| compound | symmetry | case | method | remark | result |
|---|---|---|---|---|---|
| ZnAgTi4 | - | slab cut parallel to the (110) plane, around 8 angstroms thick, outermost silver swapped out for lithium | DFT-PBEsol | - | mean distance to the nearest neighbour 2.698 Å; height between the outermost atoms 6.585 Å; distance from a replaced site to the nearest atom of the rest of the film 2.950 Å |
| PbLi2O3(010) slab | C2/c, #15 | 13.9 Å thick film | DFT (LDA) | doubtful: it includes the strain energy of another functional's geometry | surface energy 1.86 J/m² |
| Mo3Ti2(100) slab | C2/m, #12 | 12.7 Å thick film | DFT-PBEsol | - | surface energy 2.50 J/m² |
| MnTa(110) slab | Pm-3m, #221 | 8.6 Å thick film | optB88-vdW | - | density of states within about 0.2 eV of the Fermi level 0.811 states/eV per atom; spin polarisation near the Fermi level -26.43 %; largest spin moment on one atom 1.497 μB |
| Hf2FeCu | Fm-3m | (110) surface, 8.9 Å film | PBEsol+DMFT | - | largest lasting moment of a d shell in the paramagnet 0.293 μB; largest instantaneous moment of a d shell 1.789 μB; mass enhancement of the quasiparticles 1.162 |
| In2Se | P21/m, #11 | - | DFT-PBEsol | - | elastic Debye temperature 190.1 K |
| Pt4S3Se3Te2 | Cm, #8 | 2D sheet, layer number N = 1 | HSE06+D3(BJ) | doubtful | ionization energy 5.50 eV |
| W5V4(001) slab | C2/m, #12 | 13.0 Å thick film | MACE-MPA-0 (machine-learned potential) | - | surface energy 3.82 J/m² |
| Ti4MgO8 | I-4m2, #119 | V_O^{×} (3-fold site), 26 atoms per supercell | DFT (r2SCAN) | doubtful: the average over energy may be far from the value at the Fermi level itself, and can even change the other way | density of states within about 0.4 eV of the Fermi level 0.383 states/eV per atom |
| Ba2SiS4 | Ama2, #40 | V_Ba^{×} (11-fold site), 28 atoms per supercell | rVV10 | doubtful: the moment doesn't fit the electron count, so bands are partly filled on this k-mesh | net spin moment of the cell 1.001 μB; largest spin moment on one atom 0.303 μB |
| Bi2SnBa | Cmcm, #63 | - | vdW-DF3-opt2 | - | theoretical band gap 0.00 eV |
| NiCu4Al5 | P4/mmm | (101) surface, 5.8 Å film | DFT (LDA) | doubtful: it includes the strain energy of another functional's geometry | surface energy 1.82 J/m² |
| BiGa2Ir4Nb4Sb | I-4, #82 | - | hybrid DFT (HSE06) | - | hole mass (harmonic mean over directions) 0.458 m_e; energy of mixing from Nb2Ir2GaBi and Nb2Ir2GaSb in the I-42d structure 1.497 meV/atom |
| 1T-NbSe2 | P-3m1 | Ni substituting for Nb, 11.1% Ni | DFT (r2SCAN) | - | density of states within about 0.4 eV of the Fermi level 0.503 states/eV per atom |
| AlPt2ScCa | I-4m2, #119 | Al_Sc^{×}, 25-atom supercell, referenced to the pure elements | DFT-PBEsol | - | formation energy 0.10 eV |
| Ti5Ge3N | P63/mcm | neutral Ti vacancy (8-fold site), 36-atom cell | DFT (r2SCAN) | - | mean outward shift of the defect site's first shell of neighbours -0.076 Å; largest shift of a host atom 0.106 Å |